DFT results

RhCu₂Al₃ (110) surface (P4/mmm), film 10.7 angstroms in thickness; r2SCAN; work function: 4.74 eV
Cu₂VS₄ (P4̄2m), 2D slab, 1L; r2SCAN+D3(BJ); work function: 6.16 eV
Fe3Co3Ni (I4mm), (110) surface, 8.7 Å film; PBEsol; work function: 4.67 eV
Ti₄RuPd (101) surface (P4/mmm), film 5.8 angstroms in thickness; PBEsol; work function: 3.42 eV